First-principles data

SnPtS4 in C2/m by GLLB-SC => electron effective mass 0.42 m₀